DFT results

* cesium lutetium bromide (CsLu2Br7) (space group Cmmm): DFT-PBEsol compression modulus 31 GPa
* Ta-V-Mo compound Ta8VMo3 (space group I4mm): DFT (r2SCAN) compression modulus 217 GPa
* Nb5SiAs2 (space group I4/mcm): PET-MAD-S 1.6 (machine-learned potential) compression modulus 167 GPa
* PdNi2B (space group Cmcm): DFT (r2SCAN) compression modulus 226 GPa
* Zn3CdSSe2Te (space group Ima2): MACE-MPA-0 (machine-learned potential) compression modulus 48 GPa
* niobium nickel arsenide (Nb2NiAs) (space group P21/m): SevenNet-0 (machine-learned potential) compression modulus 182 GPa
* Hf-V-Ga compound Hf4VGa3 (space group I4/mcm): DFT-PBEsol compression modulus 135 GPa
* Ti-Ni compound TiNi4 (space group I4/m): MEAM (force field) compression modulus 159 GPa
* WTiSiGe3 (space group C2): PET-MAD-S 1.6 (machine-learned potential) compression modulus 153 GPa
* Ni3PdCu8Si4 (space group Immm): PET-OMat-S (machine-learned potential) compression modulus 158 GPa
* sodium lanthanum lutetium arsenide (Na6LaLuAs4) (space group C2/m): PET-OMAD-S (machine-learned potential) compression modulus 39 GPa
* vanadium tungsten oxide (V6WO12) (space group R-3): PET-OMat-S (machine-learned potential) compression modulus 181 GPa